DFT results

With DFT (PBEsol), we obtain for the (100) surface of Pt2Pd2Ni5 (space group C2/m) (20.8 Å film) a mean distance to the nearest neighbour of 2.481 Å, a distance between the film's outermost nuclei of 19.74 Å and a shortest distance between two atoms of 2.346 Å.

With HSE06 hybrid DFT, we obtain for a (110) slab of tetragonal Mg3BN3 (magnesium boronitride) (space group P4/mmm) (film thickness 10.9 Å) a mean distance to the nearest neighbour of 1.742 Å, a distance between the film's outermost nuclei of 8.836 Å and a shortest distance between two atoms of 1.338 Å.

Calculations on the (100) surface of SrSn2Te3 (space group Immm) (9.1 Å film) with HSE06 hybrid DFT yield a mean distance to the nearest neighbour of 3.010 Å, a distance between the film's outermost nuclei of 7.199 Å and a shortest distance between two atoms of 2.925 Å.

With r2SCAN meta-GGA, we obtain for the tetragonal Cu4 Pt1 Rh1 (110) surface (space group P4/mmm) (film thickness 5.7 Å) a mean distance to the nearest neighbour of 2.490 Å, a distance between the film's outermost nuclei of 3.848 Å and a shortest distance between two atoms of 2.423 Å.

Calculations on the tetragonal Ag1 In8 (100) surface (space group I4/mmm) (film thickness 9.8 Å) with r2SCAN meta-GGA yield a mean distance to the nearest neighbour of 3.060 Å, a distance between the film's outermost nuclei of 8.041 Å and a shortest distance between two atoms of 2.996 Å.

With r2SCAN meta-GGA, we obtain for the tetragonal Ba2 Ir1 O4 (100) surface (space group I4/mmm) (film thickness 10.0 Å) a mean distance to the nearest neighbour of 2.185 Å, a distance between the film's outermost nuclei of 9.194 Å and a shortest distance between two atoms of 1.853 Å.

With DFT (PBEsol), we obtain for a (0001) thin film of Bi3 Mn2 (≈9 Å thick, Mn → Re substitution at the outermost Mn sites) (remark: doubtful: the pseudopotential, basis or grid may have caused an error) a mean distance to the nearest neighbour of 2.536 Å, a height between the outermost atoms of 7.272 Å and a distance from a replaced site to the nearest atom of the rest of the film of 2.101 Å.

Calculations on the rhombohedral Au1 La1 O1 (11-20) surface (space group R-3m) (film thickness 8.1 Å) with HSE06 hybrid DFT yield a mean distance to the nearest neighbour of 2.469 Å, a distance between the film's outermost nuclei of 6.527 Å and a shortest distance between two atoms of 2.274 Å.

With r2SCAN meta-GGA, we obtain for the (100) surface of Sr2MgZnBi4 (space group I-4m2) (6.8 Å film) a mean distance to the nearest neighbour of 3.057 Å, a distance between the film's outermost nuclei of 5.308 Å and a shortest distance between two atoms of 2.706 Å.

Calculations on the monoclinic F6 In2 Ti1 (010) surface (space group C2/m) (film thickness 7.5 Å) with DFT (PBEsol) yield a mean distance to the nearest neighbour of 1.981 Å, a distance between the film's outermost nuclei of 6.237 Å and a shortest distance between two atoms of 1.794 Å.

Calculations on the orthorhombic Cr1 Ir2 Rh1 (010) surface (space group Ama2) (film thickness 9.3 Å) with r2SCAN meta-GGA yield a mean distance to the nearest neighbour of 2.600 Å, a distance between the film's outermost nuclei of 7.598 Å and a shortest distance between two atoms of 2.542 Å.

Calculations on the rhombohedral C1 N3 Ti2 Zr2 (11-20) surface (space group R3m) (film thickness 4.7 Å) with DFT (PBEsol) yield a mean distance to the nearest neighbour of 2.100 Å, a distance between the film's outermost nuclei of 3.240 Å and a shortest distance between two atoms of 2.035 Å.

With r2SCAN meta-GGA, we obtain for the tetragonal Se4 Ti5 (001) surface (space group I4/m) (film thickness 6.9 Å) a mean distance to the nearest neighbour of 2.527 Å, a distance between the film's outermost nuclei of 5.605 Å and a shortest distance between two atoms of 2.473 Å.

With r²SCAN+D3(BJ), we obtain for an atomically thin sheet of orthorhombic Nb1 Te5 (space group Cmcm) (1L) a mean distance to the nearest neighbour of 2.817 Å, a height between the outermost atoms of 4.894 Å, a lattice constant a of 3.804 Å and a lattice constant b of 13.95 Å.

Calculations on a sheet of SnAsSe3 (space group R3m) (2 layers) with r²SCAN+D3(BJ) yield a mean distance to the nearest neighbour of 2.702 Å, a height between the outermost atoms of 16.08 Å and a mean spacing of the layers of 9.481 Å.

With r2SCAN meta-GGA, we obtain for the hexagonal La2 Rh3 Zn1 (10-10) surface (space group P6_3/mmc) (film thickness 4.8 Å) a mean distance to the nearest neighbour of 2.703 Å, a distance between the film's outermost nuclei of 3.505 Å and a shortest distance between two atoms of 2.573 Å.

Calculations on the rhombohedral Fe1 Ir2 Pd1 (11-20) surface (space group R3m) (film thickness 6.7 Å) with DFT (PBEsol) yield a mean distance to the nearest neighbour of 2.532 Å, a distance between the film's outermost nuclei of 5.511 Å and a shortest distance between two atoms of 2.436 Å.

Calculations on the (100) surface of Ca2Pd2Au3 (space group C2/m) (13.4 Å film) with r2SCAN meta-GGA yield a mean distance to the nearest neighbour of 2.742 Å, a distance between the film's outermost nuclei of 11.46 Å and a shortest distance between two atoms of 2.687 Å.

With DFT (PBEsol), we obtain for the orthorhombic Ge1 Ir1 Pr1 (010) surface (space group Pnma) (film thickness 4.4 Å) a mean distance to the nearest neighbour of 2.526 Å, a distance between the film's outermost nuclei of 2.715 Å and a shortest distance between two atoms of 2.460 Å.

With r2SCAN meta-GGA, we obtain for the trigonal Mg1 Ni2 Si2 Y1 (10-10) surface (space group P-3m1) (film thickness 13.9 Å) a mean distance to the nearest neighbour of 2.450 Å, a distance between the film's outermost nuclei of 12.70 Å and a shortest distance between two atoms of 2.193 Å.

Calculations on the monoclinic ordered AlP0.6As0.4 (100) surface (space group C2) (film thickness 4.4 Å) with r2SCAN meta-GGA yield a mean distance to the nearest neighbour of 2.333 Å, a distance between the film's outermost nuclei of 3.183 Å and a shortest distance between two atoms of 2.275 Å.

With r2SCAN meta-GGA, we obtain for the (001) surface of V2WSi6 (space group C222) (19.1 Å film) a mean distance to the nearest neighbour of 2.473 Å, a distance between the film's outermost nuclei of 17.20 Å and a shortest distance between two atoms of 2.414 Å.

With DFT (PBEsol), we obtain for the monoclinic ordered GaP0.5Sb0.5 (010) surface (space group C2/m) (film thickness 7.3 Å) a mean distance to the nearest neighbour of 2.526 Å, a distance between the film's outermost nuclei of 5.602 Å and a shortest distance between two atoms of 2.403 Å.

With DFT (PBEsol), we obtain for a (110) thin film of Os1 Sb1 Ta1 (slab thickness of about 13 Å, indexed in the ordered cell, Sb atoms nearest the surface replaced with P) a mean distance to the nearest neighbour of 2.562 Å, a height between the outermost atoms of 10.68 Å and a distance from a replaced site to the nearest atom of the rest of the film of 2.498 Å.